Calculated properties

When Ac substituting for Ba in BaY2O4 [Cmcm] (1 in 4) is calculated with r2SCAN+SOC, the calculated widest gap near the Fermi level is 3.265 eV and the calculated gap between filled and empty levels is 0.000 eV.
When rhombohedral perovskite KNbO3 is calculated with PBEsol+SOC, the calculated widest gap near the Fermi level is 2.250 eV and the calculated gap between filled and empty levels is 2.250 eV.
We ran HSE06 hybrid DFT on an In_Cd center (site 1 of 3) in Mg2Cd3ZnS6 [P3m1, trigonal] (1 in every 12 substituted) and found that its calculated widest gap near the Fermi level is 1.980 eV and its calculated gap between filled and empty levels is 0.000 eV.
We ran HSE12s on a Ti_W center (5-fold site) in α-La2W2O9 (1 in every 4 substituted) and found that its calculated widest gap near the Fermi level is 5.158 eV and its calculated gap between filled and empty levels is 5.158 eV.
When a neutral Se vacancy (4-fold site) in PbCdZn6Se8 [P-42m] (32-atom cell) is calculated with HSE06 hybrid DFT, the calculated widest gap near the Fermi level is 1.099 eV and the calculated gap between filled and empty levels is 1.099 eV.
We ran r2SCANh on Mg6Cd15Sb2Te19 [Cm, monoclinic] (close dopant pair) (remark: doubtful) and found that its calculated widest gap near the Fermi level is 1.404 eV.
We ran GW (G₀W₀@PBEsol) on CsCuZnSe2 [Cmme, orthorhombic] and found that its calculated widest gap near the Fermi level is 2.972 eV and its calculated gap between filled and empty levels is 2.972 eV.
We ran HSE06 hybrid DFT on Al substituting for In (site 3 of 8) in In8P3As5 [P3m1] (1 in 24) and found that its calculated widest gap near the Fermi level is 0.797 eV and its calculated gap between filled and empty levels is 0.797 eV.